Computed values

Task: estimate the DFT-r2SCAN result for the (331) cubic AlRh₂Li surface in Fm-3m.
Answer: surface energy 2.03 J m⁻²

Q: What does r²SCAN+rVV10 give for monoclinic HfGaSbO₆ in Pc?
A: The D_calc is 7.83 g cm⁻³, the energy relative to competing phases is 28 meV per atom and the cohesive energy Ec is 5.80 eV/atom.